Calculated properties

MnORuTiZr3 [F-43m] by r2SCAN meta-GGA → crystal density 7.29 g/cc, ΔE vs. competing phases 28 meV per atom, cohesive energy 5.98 eV per atom, D(EF) 0.59 per eV per atom
HfO16Ti4V6 [R-3m] by r2SCAN+U → crystal density 4.95 g/cc
Si8C7ONH [R3m] by r2SCAN meta-GGA → crystal density 2.99 g/cc, cohesive energy 6.16 eV per atom
O5Ti4 [I4/m] by r2SCAN+U → crystal density 4.74 g/cc, ΔE vs. competing phases 10 meV per atom
SnAs2Te4 [R-3m] by r2SCAN+rVV10 → crystal density 6.35 g/cc, ΔE vs. competing phases 30 meV per atom, cohesive energy 2.86 eV per atom
NbO4Os [C2/m] by r2SCAN meta-GGA → crystal density 8.54 g/cc, ΔE vs. competing phases 176 meV per atom, cohesive energy 6.22 eV per atom, D(EF) 0.37 per eV per atom
CRu7 [P-6m2] by r2SCAN meta-GGA → crystal density 11.84 g/cc, ΔE vs. competing phases 202 meV per atom, cohesive energy 6.26 eV per atom, D(EF) 0.93 per eV per atom
Ca2RuNbO7 [Ima2] by r2SCAN meta-GGA → crystal density 4.63 g/cc, ΔE vs. competing phases 40 meV per atom, cohesive energy 5.90 eV per atom
CrHfO7Ti [P2/c] by r2SCAN+rVV10 → crystal density 5.00 g/cc, ΔE vs. competing phases 47 meV per atom, cohesive energy 6.34 eV per atom
CrGe3 [Pmma] by r2SCAN meta-GGA → crystal density 6.71 g/cc, ΔE vs. competing phases 80 meV per atom, cohesive energy 3.71 eV per atom, D(EF) 0.19 per eV per atom
Mo3N6W [R3] by r2SCAN meta-GGA → crystal density 8.50 g/cc, ΔE vs. competing phases 184 meV per atom, cohesive energy 5.71 eV per atom, D(EF) 0.52 per eV per atom
NaSb [P21/c] by r2SCAN+rVV10 → crystal density 4.12 g/cc, ΔE vs. competing phases -30 meV per atom, cohesive energy 2.40 eV per atom [experiment: density 4.03 g/cm³ (monoclinic, calculated density)]
Hf3MgMo [P213] by r2SCAN meta-GGA → crystal density 10.75 g/cc, ΔE vs. competing phases 263 meV per atom, cohesive energy 5.07 eV per atom, D(EF) 1.16 per eV per atom
Y4ScRh6Ge6 [Im-3m] by r2SCAN meta-GGA → crystal density 7.85 g/cc, ΔE vs. competing phases 18 meV per atom, cohesive energy 5.50 eV per atom, D(EF) 0.43 per eV per atom
CuO6Rh2 [Pnnm] by r2SCAN+U+rVV10 → crystal density 6.70 g/cc, ΔE vs. competing phases 81 meV per atom
MnSc2HfSe6 [P-3m1] by r2SCAN+rVV10 → crystal density 5.61 g/cc, ΔE vs. competing phases 42 meV per atom, cohesive energy 5.07 eV per atom